First-principles data

| formula | system | functional | surface energy γ [J m-2] |
|---|---|---|---|
| (110)-oriented B2 YCu surface | 7.4 Å thin film | MACE-MPA-0 (machine-learned potential) | 1.0 |